First-principles data

When Er on Zn's site in Zn2SnO4 in P4122 (on the 4c site with 4 O neighbours at a mean 1.99 Å) is calculated with DFT-r2SCAN, the r_min(Er–O), charge state q = +1 is 2.08 Å and the off-centre displacement of the Er atom at charge +1 is 0.01 Å.
When Er on Hf's site in HfZrO4 in Cmmm is calculated with DD-RSH-CAM, the r_min(Er–O), charge state q = +1 is 2.10 Å, the off-centre displacement of the Er atom at charge +1 is 0.39 Å, the r_min(Er–O), charge state q = 0 is 2.17 Å, the off-centre displacement of the Er atom at charge 0 is 0.15 Å, the r_min(Er–O), charge state q = -1 is 2.22 Å and the off-centre displacement of the Er atom at charge -1 is 0.01 Å.
We ran DD-RSH-CAM on Er on Al's site in alpha-Al2O3 in R-3c and found that its r_min(Er–O), charge state q = +2 is 2.01 Å, its off-centre displacement of the Er atom at charge +2 is 0.49 Å, its r_min(Er–O), charge state q = +1 is 2.07 Å, its off-centre displacement of the Er atom at charge +1 is 0.34 Å, its r_min(Er–O), charge state q = 0 is 2.06 Å and its off-centre displacement of the Er atom at charge 0 is 0.30 Å.
When Er on Ga's site in β-Ga2O3 in C2/m (on the 4i site with 6 O neighbours at a mean 2.00 Å) is calculated with DFT-r2SCAN (remark: this charge state isn't settled), the r_min(Er–O), charge state q = +1 is 2.12 Å and the off-centre displacement of the Er atom at charge +1 is 0.21 Å.
When an erbium dopant on a zinc site in ZnInGaO4 in R3m is calculated with DFT-r2SCAN, the r_min(Er–O), charge state q = +1 is 2.10 Å and the off-centre displacement of the Er atom at charge +1 is 0.02 Å.
We ran DD-RSH-CAM on an erbium dopant on a zirconium site in m-ZrO2 (remark: this charge state isn't settled) and found that its r_min(Er–O), charge state q = -1 is 2.18 Å and its off-centre displacement of the Er atom at charge -1 is 0.04 Å.
We ran DD-RSH-CAM on an erbium dopant on a titanium site in rutile TiO2 and found that its r_min(Er–O), charge state q = +1 is 2.13 Å, its off-centre displacement of the Er atom at charge +1 is 0.41 Å, its r_min(Er–O), charge state q = -1 is 2.17 Å and its off-centre displacement of the Er atom at charge -1 is 0.05 Å.
We ran DD-RSH-CAM on an erbium dopant on an indium site in c-In2O3 (on the 24d site with 6 O neighbours at a mean 2.19 Å) (remark: this charge state isn't settled) and found that its r_min(Er–O), charge state q = +2 is 2.19 Å, its off-centre displacement of the Er atom at charge +2 is 0.19 Å, its r_min(Er–O), charge state q = 0 is 2.21 Å and its off-centre displacement of the Er atom at charge 0 is 0.01 Å.
We ran DFT-HSE06 on an erbium dopant on a silicon site in α-quartz SiO2 (remark: this charge state isn't settled) and found that its r_min(Er–O), charge state q = +3 is 2.03 Å, its off-centre displacement of the Er atom at charge +3 is 2.01 Å, its r_min(Er–O), charge state q = +1 is 2.00 Å, its off-centre displacement of the Er atom at charge +1 is 1.56 Å, its r_min(Er–O), charge state q = -1 is 2.06 Å and its off-centre displacement of the Er atom at charge -1 is 0.24 Å.